compound & case & theory & remark & smallest-magnitude principal value of the ⁶⁹Ga hyperfine tensor [MHz] & intermediate-magnitude principal value of the ⁶⁹Ga hyperfine tensor [MHz] & ⁶⁹Ga principal hyperfine coupling constant (largest in magnitude) [MHz] \\
\hline
α-GaN & H–Mn complex ($\mathrm{H_{i}}$–$\mathrm{Mn_{Ga}}$), charge +1, spin 2, about Cs symmetry, nucleus: Ga with 4 N at 1.94 to 2.02 Å, 4.45 Å from the atom with the most spin & HSE & the isotropic part lacks core polarization & 16.3 & 16.3 & 22.0 \\